Computed values

CaAg2(CO3)2 in P-3 | r2SCAN+rVV10 shifted to the HSE06 gap | refractive index n (λ → ∞): 1.74 | high-frequency dielectric constant ε∞: 3.04 | index of refraction at 589 nm: 1.77 | birefringence in the long-wavelength limit: 0.115 | double refraction for 589 nm light: 0.121 | νd: 47